Task: estimate the r²SCAN result for TiGa6AlAs8 (P1) (far pair).
Answer: closest separation of the Ti atom pair 3.863 angstrom